Co substituting for W at the coincidence interface of tetragonal WSi2(110) with Ti-terminated TiN(111), one solute atom per 0.71 nm², matched at 4:9 surface cells, rotated by 0.2°, TiN strained by 1.2% and 0.4%; r2SCAN (remark: not checked against measurements; an idealized interface, with no sites tried inside the TiN; the conductor would break within itself first); ΔE_FS of a substitutional solute, bulk WSi2 site to WSi2 fracture surface (negative if bound): -2.67 eV